Simulation summary

We ran PBEsol on SnC₂O₆ (C222) and found that its electron band mass is 0.65 m0. We ran rev-vdW-DF2 on Ge₂BiSb₃Te₈ (Pm) (remark: doubtful: the gap is so narrow that the bands may be inverted) and found that its electron band mass is 0.12 m0. We ran PBE on Pb2HfTiO6 (P4mm) (remark: doubtful) and found that its electron band mass is 0.99 m0. When TaNbN2 (C2) (-3.6% uniaxial strain along [100]) is calculated with revTPSS (remark: doubtful), the electron band mass is 0.47 m0. When trigonal Te (P3121) (-0.75% biaxial strain in the (10-10) plane) is calculated with PBE (remark: doubtful: the gap is so narrow that the bands may be inverted), the electron band mass is 0.06 m0. When unstrained Te (P3121) is measured, the electron mass is 0.08 m_e (density-of-states). When ordered Sc₀.₅Al₀.₅N (Cm) (uniaxial [001] strain of +1.5%) is calculated with PBE, the electron band mass is 1.42 m0. We ran r²SCAN+rVV10 on TiSiC₂ (P3m1) (remark: doubtful) and found that its electron band mass is 0.30 m0. We ran PBEsol on HfZr2TiO8 (Pm) and found that its electron band mass is 1.16 m0.